* NiPdAl2 (P4/mmm, no. 123): r2SCAN meta-GGA calculated band gap E_g 0.00 eV
* NaCoNbS3 (P21/m): r2SCAN meta-GGA Fermi-level DOS projected onto Co 3d orbitals (per eV per Co atom) 0.34, Fermi-level DOS projected onto Nb 4d orbitals (per eV per Nb atom) 0.35, Fermi-level DOS projected onto S 3p orbitals (per eV per S atom) 0.031